Mg3Pt2Sr (C2/m) by DFT-r2SCAN -> per-atom electron population of the occupied Pt(5d) states 9.5, normalized first moment of the occupied Pt 5d projected density of states about E_F -3.16 eV
Ag3F8 (P21/c) by DFT-r2SCAN -> m*_DOS (electrons) 9.8 mₑ, electron effective density of states (Nc) at 300 K 7.7e+20 cm^-3, energy separation to the next conduction band of the same spin 0.00 eV, effective mass of a hole (m*_h) 22 mₑ, m*_DOS,h 15 mₑ, N_V (300 K) 1.4e+21 cm^-3
Zn2InGa6 (C2/m) by DFT-r2SCAN -> V_zz at the Zn nucleus -5.67 ×10²¹ V/m², asymmetry parameter η of the Zn EFG tensor 0.90, Zn quadrupolar coupling constant C_Q (absolute value) 16.7 MHz, highest Zn NQR frequency 4.50 MHz, V_zz at the In nucleus 7.85 ×10²¹ V/m², asymmetry parameter η of the In EFG tensor 0.30
AgF6RhZn (P-31c) by DFT-r2SCAN -> per-atom electron population of the occupied Ag(4d) states 9.9, centroid of the occupied Ag 4d PDOS (E_VBM = 0) -0.94 eV, per-atom electron population of the occupied Zn(3d) states 10, centroid of the occupied Zn 3d PDOS (E_VBM = 0) -4.92 eV, per-atom electron population of the occupied Rh(4d) states 7.1, centroid of the occupied Rh 4d PDOS (E_VBM = 0) -2.10 eV
AuBaSe3Y (Pnma) by r2SCAN+rVV10 -> nearest-neighbour bond length d(Au–Se) 2.64 angstrom, nearest-neighbour bond length d(Y–Se) 2.83 angstrom, nearest-neighbour bond length d(Ba–Se) 3.23 angstrom
KNa2PSe4 (P-421c) by r2SCAN+rVV10 -> V/N 25.6 Å³ per atom
Co4Li3O8 (R-3m) by r2SCAN+U shifted to the HSE06 gap -> refractive index perpendicular to the c axis at 589 nm 2.64, n (E ∥ c, λ = 589 nm) 2.27
Pd12Pt3Rh (P4/mmm) by DFT-r2SCAN -> magnetic moment at the Rh site 1.28 Bohr magnetons
As2AuPd8 (C2/m) by DFT-r2SCAN -> Pd-4d N(E_F) per eV per Pd atom 0.31, Au-5d N(E_F) per eV per Au atom 0.18, As-4s N(E_F) per eV per As atom 0.076, As-4p N(E_F) per eV per As atom 0.47
IrS2SeY4 (P2/m) by DFT-r2SCAN -> reflectance at a wavelength of 450 nm 35 %, reflectance at a wavelength of 550 nm 28 %, reflectance at a wavelength of 633 nm 20 %, reflectance at a wavelength of 650 nm 20 %
hcp Cd by DFT-r2SCAN -> interband part of Im ε(ω) at a photon energy of 0.5 eV 0.58, interband part of Im ε(ω) at a photon energy of 0.75 eV 0.22, interband part of Im ε(ω) at a photon energy of 1 eV 12, interband part of Im ε(ω) at a photon energy of 1.25 eV 59, interband part of Im ε(ω) at a photon energy of 1.5 eV 60, interband part of Im ε(ω) at a photon energy of 2 eV 32
Sc7RhCl12 (R-3) by DFT-r2SCAN -> nearest-neighbour bond length d(Sc–Rh) 2.49 angstrom, nearest-neighbour bond length d(Sc–Cl) 2.57 angstrom